Calculated properties

Formula & Symmetry & Case & Functional & Theoretical band gap [eV] \\
\hline
Cu2HfS3 & P21/m & (100) surface, 18.1 Å film & DFT-HSE06 & 1.47 \\